DFT results

Formula  Space group  Case  Method  Result
YIrAl  Pnma  (112) surface  r2SCAN  surface energy 1.49 J/m2
As1 Cu1 Mg1  Pnma  -  r2SCAN  density 5.53 g/cm³; energy above competing phases 18 meV/atom; cohesive energy 3.25 eV/atom
suolunite (Ca2Si2O5(OH)2·H2O)  -  -  r2SCAN  bulk modulus 65 GPa
Al1 Fe8(110) surface  I4/mmm  slab: large  RPBE  adsorption energy of H by RPBE -0.60 eV; adsorption energy of N by RPBE -0.95 eV; adsorption energy of H less that of N by RPBE 0.347 eV
lithium metathioborate  I-42d  -  r2SCAN  density 2.30 g/cm³; energy above competing phases 4 meV/atom; cohesive energy 4.32 eV/atom
B24 Nb1 O48 Sc7  P1  -  r2SCAN  density 2.64 g/cm³; energy above competing phases 58 meV/atom; cohesive energy 6.81 eV/atom
Au1 Tm1  Cmcm  -  r2SCAN  density 13.49 g/cm³; energy above competing phases -97 meV/atom; states at Fermi level 0.67 per eV per atom
ZrTaC2  I41/amd  (001) surface  r²SCAN+rVV10  work function 3.46 eV
Ba24 Cu1 O40 Sn7(22-1) surface  I-4  -  r2SCAN  surface energy 0.62 J/m2
Ge1 Rh5 V2  Pbam  -  r2SCAN  formation energy -0.49 eV/atom
C2 Cr1 Sc1  P63/mmc  -  r2SCAN  bulk modulus 190 GPa
Ag2 Ge1 S2 Se1(010) surface  Cmc21  -  r2SCAN  surface energy 0.25 J/m2
ZnCN2  R-3m  (11-26) surface  r2SCAN  surface energy 0.62 J/m2
cubic spinel CdV2O4(111) surface  -  -  r2SCAN  surface energy 1.41 J/m2
Zr5O2N4  C2/m  no spin  r2SCAN  formation energy -2.22 eV/atom
sulvanite Cu3NbS4  P-43m  -  r²SCAN+rVV10  density 4.26 g/cm³; energy above competing phases -28 meV/atom; cohesive energy 4.61 eV/atom
Br6 Ga2 Sr1  P42/m  -  r2SCAN  electron self-trapping energy 1.11 eV; depth of the self-trapped electron's level 2.47 eV; self-trapping energy of an electron on a metal or metalloid 1.11 eV
Cr1 Ge8 Sn3 Te12  Cm  -  HSE06  calculated band gap 0.00 eV
Ca1 O6 Ru2  P-31m  -  r2SCAN  elongation of the equilibrium shape 1; flatness of the equilibrium shape 1.36; mean surface energy of the equilibrium shape 0.942 J/m²; formation energy of a 5 nm particle -1.558 eV per atom; sphericity of the equilibrium shape 0.91
CaSnF6  R-3  -  HSE06  calculated least direct gap 8.15 eV
Fe1 I6 Zr1  P-31c  -  HSE06  calculated least direct gap 2.42 eV
Ge1 Pb1 S2(110) surface  Pmc21  -  HSE06, as a correction to r²SCAN+rVV10  ionisation energy by HSE06 at the most stable face 4.99 eV; electron affinity by HSE06 3.48 eV
In9 N9 Ra19  C2/m  -  r²SCAN+rVV10  calculated band gap 0.00 eV
In24Al7BN32  P1  (1-10) surface  r2SCAN  surface energy 1.41 J/m2